First-principles data

| crystal | space group | case | functional | remark | result |
|---|---|---|---|---|---|
| Co<sub>2</sub>Zn<sub>2</sub>Ge | No. 164 | uniaxial [11-20] strain of -2.4% | HSE06 | without LO-TO splitting | highest phonon wavenumber at q = 0 (without LO–TO splitting) 309 cm⁻¹ |
| BaLaCuSe<sub>3</sub> | No. 63 | - | PBEsol | - | static dielectric constant κ 15.3 |